According to HSE06 on r2SCAN geometries, an O atom (bonded to 3 In and 1 Zn; 3.54 Å from the defect) at an O vacancy (charge 0; the missing O was bonded to 2 In and 1 Ga; nearest metals Ga at 1.6 Å, In at 1.8 Å, In at 2.4 Å, Ga at 3.3 Å and Zn at 3.4 Å) in amorphous InGaZnO₄ cooled from the melt at 3 K/ps (remark: such values missed their lab check; a learned potential made the glass) has a C_Q (e²qQ/h) of ¹⁷O of -2.56 MHz. At the HSE level, a H interstitial defect (Hᵢ) in sapphire (Al₂O₃) (most stable configuration of each charge state) (remark: not checked against measurements) shows a ΔE^f (q = -1, EF = Ev, hydrostatic, ΔV/V0 = -1.5%) of 125 meV, a ΔE^f (q = -1, EF = Ev, hydrostatic, ΔV/V0 = +1.5%) of -125 meV, a ΔE_form (-2% biaxial strain, (001) plane, q = -1, EF at VBM) of 505 meV, a ΔE_form (+2% biaxial strain, (001) plane, q = -1, EF at VBM) of -701 meV, an E_form(ε = -1%) − E_form(ε = 0), uniaxial σ ∥ [100], q = -1, EF = EV, lowest-energy orientation of 84 meV and an E_form(ε = +1%) − E_form(ε = 0), uniaxial σ ∥ [100], q = -1, EF = EV, lowest-energy orientation of -127 meV. According to GGA-PBEsol, the A-type step on the (111) surface of cobalt silicide CoSi₂ (fluorite structure, unreconstructed, full Si-Co-Si trilayer termination, stoichiometric single-layer step on vicinal (223), terrace width 15.2 Å, second most stable edge in PBEsol at midpoint chemical potentials, lowest-coordinated edge atom 5-fold Si) has a reduction in step energy per period due to relaxation of 90 meV, an additional missing neighbours per period along the step compared with the terraces (within 2.76 Å) of 2.67, a periodicity L along the step direction of 3.76 Å and a step height h of 3.07 Å. According to transition-state theory on optB88-vdW//r2SCAN+rVV10, the reaction MoO2Cl2 → MoO2Cl* + Cl* at a full inhibitor layer of butylphosphonic acid (bound by BuPO3H2 → PC4H10O3* + ½ H2; 5.6 per nm²) on TiN(100) (clean surface) (10 Pa gas pressure, 1.78 nm² cell) (remark: not checked against measurements; from a constrained structure, not a true saddle; its electronic state is in doubt; the final products' energy is unknown; with estimated vibrations) has a base-10 logarithm of the per-site net rate in s⁻¹ at 250 °C, assuming no competing reactions of -59.0, a base-10 logarithm of the per-site net rate in s⁻¹ at 400 °C, assuming no competing reactions of -46.3 and a base-10 logarithm of the per-site net rate in s⁻¹ at 550 °C, assuming no competing reactions of -38.2.